Simulation summary

| Formula | Symmetry | System | Method | Remark | E_surf [J/m^2] |
|---|---|---|---|---|---|
| LaY5As6(010) slab | C2/m | film 12.3 angstroms in thickness | SevenNet-0 (machine-learned potential) | - | 1.24 |
| ZrTiMoPd(110) slab | F-43m | film 9.1 angstroms in thickness | r²SCAN | - | 2.11 |
| MgTi4O8(001) slab | F-43m | film 4.2 angstroms in thickness | r²SCAN | - | 0.78 |
| ZrTi3C2S2(11-20) slab | P3m1 | film 4.8 angstroms in thickness | GGA-PBEsol | - | 2.43 |
| CdZn2STe2(11-20) slab | P3m1 | film 6.4 angstroms in thickness | SevenNet-0 (machine-learned potential) | - | 0.24 |
| ScSe2(001) slab | C2/m | film 10.4 angstroms in thickness | DFT-LDA | doubtful: it includes the strain energy of another functional's geometry | 0.49 |
| RhPd5(110) slab | P4/mmm | film 7.7 angstroms in thickness | HSE | doubtful: it includes the strain energy of another functional's geometry | 1.68 |
| Mg3MoN4(100) slab | C2/m | film 9.0 angstroms in thickness | GGA-PBEsol | - | 0.71 |
| LaInOSe2(101) slab | P4/nmm | film 7.8 angstroms in thickness | BLYP | doubtful: it includes the strain energy of another functional's geometry | 0.29 |
| Y2PdGa(110) slab | P4/mmm | film 7.4 angstroms in thickness | r²SCAN | - | 1.16 |
| CaAl4(100) slab | I4/mmm | film 6.4 angstroms in thickness | MACE-MPA-0 (machine-learned potential) | - | 0.85 |
| HgIn2PbCl4(010) slab | C2/m | film 10.8 angstroms in thickness | r²SCAN | - | 0.20 |
| YScRhPt(110) slab | P4mm | film 11.7 angstroms in thickness | r²SCAN | - | 1.27 |
| MgAs2O6(11-20) slab | P-31m | film 4.8 angstroms in thickness | DFT-LDA | doubtful: it includes the strain energy of another functional's geometry | 1.61 |
| YTlGeBr6(11-20) slab | P312 | film 10.8 angstroms in thickness | PET-OMat-S (machine-learned potential) | - | 0.14 |
| TaPtCuZn(110) slab | F-43m | film 17.4 angstroms in thickness | r²SCAN | - | 2.04 |
| TiPtSi2(010) slab | Pmn21 | film 11.1 angstroms in thickness | PET-OMat-S (machine-learned potential) | - | 1.55 |
| MgS2(001) slab | Pa-3 | film 6.1 angstroms in thickness | LAK | doubtful: it includes the strain energy of another functional's geometry | 0.43 |
| Ca4AuSnN2(110) slab | Amm2 | film 5.7 angstroms in thickness | MACE-MPA-0 (machine-learned potential) | - | 0.79 |
| ordered Ba2.5Ca0.5Mg2(110) slab | P4/mmm | film 12.2 angstroms in thickness | GGA-PBEsol | - | 0.45 |
| heterogenite-3R (HCoO2) | - | (11-20) slab, film 11.4 angstroms in thickness | HSE | doubtful: it includes the strain energy of another functional's geometry | 1.55 |
| Pd8InAl2(100) slab | C2/m | film 19.3 angstroms in thickness | GGA-PBEsol | - | 1.88 |
| BaPtZn3(010) slab | Cmc21 | film 12.0 angstroms in thickness | GGA-PBEsol | - | 0.64 |
| La4YSe5(001) slab | I4/m | film 6.0 angstroms in thickness | DFT-LDA | doubtful: it includes the strain energy of another functional's geometry | 0.63 |